Calculated properties

When hexagonal Zn4Fe3 [P6_3/m] is calculated with r2SCAN meta-GGA, the Fe-3d N(EF) per eV per Fe atom is 0.47 and the Zn-3d N(EF) per eV per Zn atom is 0.008.

We ran r2SCAN meta-GGA on monoclinic IrTaTi4 [C2/m] and found that its Ti-3d N(EF) per eV per Ti atom is 1.13, its Ta-5d N(EF) per eV per Ta atom is 0.68 and its Ir-5d N(EF) per eV per Ir atom is 0.16.

We ran r2SCAN meta-GGA on orthorhombic Al10Rh2La [Cmcm] and found that its La-5d N(EF) per eV per La atom is 0.61, its La-4f N(EF) per eV per La atom is 0.11, its Rh-4d N(EF) per eV per Rh atom is 0.28 and its Al-3p N(EF) per eV per Al atom is 0.17.

When orthorhombic Mg2Y2Ca [Cmcm] is calculated with r2SCAN meta-GGA, the Ca-3d N(EF) per eV per Ca atom is 0.55 and the Y-4d N(EF) per eV per Y atom is 1.25.

We ran r2SCAN meta-GGA on monoclinic CuLa2Ge2 [C2/m] and found that its La-5d N(EF) per eV per La atom is 0.34, its La-4f N(EF) per eV per La atom is 0.034, its Cu-3d N(EF) per eV per Cu atom is 0.055, its Ge-4s N(EF) per eV per Ge atom is 0.009 and its Ge-4p N(EF) per eV per Ge atom is 0.12.

We ran r2SCAN meta-GGA on rhombohedral GaPd6Sr2P [R-3m] and found that its Sr-4d N(EF) per eV per Sr atom is 0.043, its Pd-4d N(EF) per eV per Pd atom is 0.064, its Ga-4s N(EF) per eV per Ga atom is 0.001, its Ga-4p N(EF) per eV per Ga atom is 0.033 and its P-3p N(EF) per eV per P atom is 0.097.

We ran r2SCAN meta-GGA on Ti5AuZn6 [Immm] and found that its Ti-3d N(EF) per eV per Ti atom is 0.69, its Au-5d N(EF) per eV per Au atom is 0.097 and its Zn-3d N(EF) per eV per Zn atom is 0.010.

We ran r²SCAN+rVV10 on Pt2S3 [R-3m] and found that its Pt-5d N(EF) per eV per Pt atom is 0.17 and its S-3p N(EF) per eV per S atom is 0.20.

We ran r2SCAN meta-GGA on TiGeSi [C2/c] and found that its Ti-3d N(EF) per eV per Ti atom is 0.76, its Ge-4s N(EF) per eV per Ge atom is 0.015, its Ge-4p N(EF) per eV per Ge atom is 0.13 and its Si-3p N(EF) per eV per Si atom is 0.13.

When orthorhombic Fe3Ge [Pmmn] is calculated with r2SCAN meta-GGA, the Fe-3d N(EF) per eV per Fe atom is 0.47, the Ge-4s N(EF) per eV per Ge atom is 0.051 and the Ge-4p N(EF) per eV per Ge atom is 0.25.

When Sc2Pd5Ag [Pbam] is calculated with r2SCAN meta-GGA, the Sc-3d N(EF) per eV per Sc atom is 0.31, the Pd-4d N(EF) per eV per Pd atom is 0.045 and the Ag-4d N(EF) per eV per Ag atom is 0.011.

When hexagonal InAg3 [P6_3/mmc] is calculated with r2SCAN meta-GGA, the Ag-4d N(EF) per eV per Ag atom is 0.055, the In-5s N(EF) per eV per In atom is 0.12 and the In-5p N(EF) per eV per In atom is 0.60.